DFT results

At the DFT (PBEsol) level, monoclinic V2TaNbO8 in Pm, #6 (remark: doubtful: it includes the strain energy of another functional's geometry) shows a ΔHf of -2.71 eV per atom.
According to PET-OMat-S (machine-learned potential), tetragonal FeZr2 in I4/mcm, #140 has a ΔHf of -0.14 eV per atom.